TaN (tantalum nitride) (Fm-3m, No. 225), freestanding 1.09-nm-thick (110)-oriented thin film, 7 atomic layers, 300 K, current along [1-10] | RPBE on rescaled r2SCAN geometries (remark: not checked against measurements) | ballistic conductance per unit width for a Fermi level shift of -0.2 eV 9.30 G₀/nm | ballistic conductance per unit width for a Fermi level shift of -0.1 eV 10.0 G₀/nm | ballistic conductance per unit width for a Fermi level shift of +0.1 eV 8.45 G₀/nm | ballistic conductance per unit width for a Fermi level shift of +0.2 eV 8.10 G₀/nm
GaN (gallium nitride), phosphorus substitutional on nitrogen neighboring fluorine in an interstitial position, net spin 0 μB at charge +1 and 1 μB at charge 0 | HSE06 + one-dimensional multiphonon theory (remark: one charge is never the lowest (negative U); one vibration describes it poorly; other routes probably dominate; such values missed their lab check badly, and real capture can be far faster) | direct nonradiative multiphonon electron capture cross section at T = 300 K, initial charge state +1 7.9e-17 cm² | direct nonradiative multiphonon electron capture cross section at T = 150 K, initial charge state +1 1.4e-17 cm² | direct nonradiative multiphonon electron capture cross section at T = 450 K, initial charge state +1 1.4e-16 cm² | Cn (300 K, direct multiphonon capture, defect charge q = +1 before capture) 2.1e-09 cm³/s | activation energy of the electron capture cross-section near 300 K, charge state +1 0.05 eV
Ge(100)-(2×1):H with H–Ge–Ge–H dimers, Cl atom (in ClFH; bonded to H and F) of reacted ClF3 (split into ClF (on H) and 2 × F (on Ge)), coverage 0.78 per nm² | HSE06 ΔSCF on r2SCAN+rVV10 geometries (remark: other products may be lower; less sure, as electrons probably drifted into a level that the hole pulls down) | binding energy Eb of the chlorine 2p3/2 level with respect to the vacuum level of the surface without adsorbates (calibrated to one measured line) 204.07 eV
(0001)-oriented β-Si3N4 with 6.0 NH2 and 6.0 NH surface species per nm², band of the Si-N stretch of NH2 bonded to Si (mixed with the motion of the slab's own bonds; 4 modes per cell) at the reacting site before the step N-H* + Hf(MeCp)2Me(OMe) → N-Hf(MeCp)2(OMe)* + CH4, 1.5 nm² cell | rev-vdW-DF2 (remark: such values missed their lab check in r2SCAN+rVV10) | intensity-weighted ⟨ν̃_harm⟩ 810 cm⁻¹
hydroxylated (001) surface of anatase TiO2 with 4.7 terminal OH groups per nm², C atom (in C8H19O3Ti; bonded to 3 H and C; one of 6 alike) of the adsorbed product of the step O-Ti(OtBu)3* + H2O → O-Ti(OH)(OtBu)2* + tBuOH (earlier: Ti(OtBu)4 binds at O-H and loses OtBu as tBuOH), coverage 0.78 per nm² | r2SCAN on r2SCAN+rVV10 geometries (remark: the real surface's full reconstruction is left out; the product may have lower forms) | ground-state QTAIM charge of C -0.05 e | Bader charge of C with the core hole (hole charge included) -1.12 e | extra electrons in the adsorbate's Bader volumes with the core hole relative to the ground state (overestimate of charge transfer) 0.15 | peak-to-peak variation of the initial-state carbon 1s shift among like atoms 0.30 eV
isolated Ni adatom on Ir(111) under 1.5% biaxial tensile strain | transition-state theory on r2SCAN+rVV10 (remark: not checked against measurements; functionals disagree on its spin) | rate constant k_hop(25 °C) per path, easiest direction 3.1e+07 s⁻¹ | rate constant k_hop(100 °C) per path, easiest direction 3.2e+08 s⁻¹ | rate constant k_hop(250 °C) per path, easiest direction 4.5e+09 s⁻¹ | rate constant k_hop(400 °C) per path, easiest direction 1.9e+10 s⁻¹
rutile SnO2, tin vacancy, net spin 2 μB at charge -2 and 1 μB at charge -3 | DD-r2SCAN (remark: one charge is never the lowest (negative U)) | configuration-coordinate difference ΔQ between the q = -2 and q = -3 equilibrium geometries 3.04 amu^½ Å | maximum atomic displacement between charge states -2 and -3 0.19 Å
an O vacancy with added NH near the interface of amorphous HfO2 on amorphous InGaZn4O7, 0.6 Å into the amorphous InGaZn4O7 from interface 1 | TASK (remark: one site in one model; a metastable level in HSE06; the passivant doesn't stay bonded at the defect; includes a wider rearrangement of the stack; the same calculation in HSE06 missed its lab check) | E(+4/+3) − EV, with EV of amorphous InGaZn4O7 1.05 eV
clean Ta(110) surface, C atom (bonded to H and 2 C, and to 2 Ta of the surface) of intact adsorbed acetylacetone (enol), coverage 0.81 per nm² | r2SCAN on r2SCAN+rVV10 geometries | ground-state QTAIM charge of C -0.45 e | Bader charge of C with the core hole (hole charge included) -1.29 e | extra electrons in the adsorbate's Bader volumes with the core hole relative to the ground state (overestimate of charge transfer) 0.79
Ga-Zn-O in the amorphous phase (Ga:Zn at. ratio 5:1), O atom (neighbours Zn at 1.89 Å (which has 3 O), Ga at 1.91 Å (5 O), Ga at 1.94 Å (6 O)), defect-free, quenched sample 6 | r2SCAN ΔSCF (remark: not checked against measurements; a learned potential made the glass) | EB(O 1s) − ⟨EB(O 1s, defect-free film)⟩ -1.10 eV
second transition state in the aqueous oxidation of the Si-Si bond of SiH(OSiH3)(SiH3)-SiH3 (a cluster model of silicon's native oxide) by peracetic acid with HF, 3 further explicit waters, etchant at 1 mol/L, its parts already together, multistep oxidation; at this point: Si-O forms, Si-Si breaks, O-O breaks and H transfer | B3LYP-D4/C-PCM | silicon–silicon separation along the bond to the leaving group 2.414 Å | magnitude of the imaginary wavenumber 401 cm⁻¹
amorphous In-Ga-Zn-O (In:Ga:Zn = 1:3:2), In atom (with a share of the trapped electrons; neighbours O at 2.19, 2.26, 2.28, 2.33 and 2.39 Å; nearest metal Zn at 2.76 Å; 1.8 Å from the defect) at an O vacancy (charge 0; the missing O was bonded to 1 In and 2 Zn; nearest metals Zn at 1.8 Å, In at 1.8 Å, Zn at 1.8 Å, In at 3.4 Å and In at 3.4 Å) | r2SCAN meta-GGA (remark: a learned potential made the glass) | increase in s-electron count within the atomic sphere relative to the same atom without the defect 0.12